First-principles data

CoBaF<sub>4</sub> (I4/mcm, No. 140); HSE06 hybrid DFT; largest magnitude of the magnetisation integrated over one Co-centred atomic sphere: 2.60 μB [observed: CoBaF4 (Cmc21): ordered moment = 3.4 μB (for Co, 4.7 K)]
Rh<sub>2</sub>SbO<sub>6</sub> (P4<sub>2</sub>/mnm, No. 136); HSE06 hybrid DFT; largest magnitude of the magnetisation integrated over one Rh-centred atomic sphere: 0.50 μB
Ce<sub>3</sub>NaRb<sub>4</sub>Se<sub>8</sub> (R-3m, No. 166); HSE06 hybrid DFT; largest magnitude of the magnetisation integrated over one Ce-centred atomic sphere: 1.00 μB
PaAl<sub>4</sub>Cu<sub>3</sub>O<sub>12</sub> (Im-3, No. 204); HSE06 hybrid DFT; largest magnitude of the magnetisation integrated over one Cu-centred atomic sphere: 0.75 μB
Tc<sub>2</sub>Ca<sub>6</sub>N<sub>6</sub>H (R-3, No. 148); HSE06 hybrid DFT; largest magnitude of the magnetisation integrated over one Tc-centred atomic sphere: 0.27 μB
Y<sub>7</sub>Cs<sub>2</sub>CBr<sub>18</sub> (R-3, No. 148); HSE06 hybrid DFT; largest magnitude of the magnetisation integrated over one Y-centred atomic sphere: 0.10 μB